Computed values

compound & system & method & remark & result \\
\hline
aqueous [MoOF2(OH)(H2O)2] & distorted octahedral, doublet & B3LYP-D4/C-PCM with no outer waters & a structure keeps a stray imaginary mode & shortest Mo–F bond distance 1.927 Å; maximum Mo–F bond length 1.963 Å; bond length R(Mo–O_oxo) 1.676 Å; length of the Mo–O(H) bond 1.941 Å; min. Mo–water bond length 2.151 Å; Mo–H2O bond length (max) 2.391 Å \\
[MoOF5]2− in water & octahedrally coordinated, doublet spin state & B3LYP-D4/C-PCM with no outer waters & - & shortest Mo–F bond distance 1.977 Å; maximum Mo–F bond length 2.040 Å; bond length R(Mo–O_oxo) 1.700 Å \\
[MoO2F2(OH)2]3- in aqueous media & spin doublet, distorted octahedral coordination & B3LYP-D4/C-PCM with no outer waters & - & shortest Mo–F bond distance 2.078 Å; maximum Mo–F bond length 2.167 Å; shortest bond length from Mo to oxo 1.768 Å; longest bond length from Mo to oxo 1.796 Å; smallest Mo–O bond length to a hydroxido ligand 2.058 Å; longest Mo–OH bond 2.163 Å \\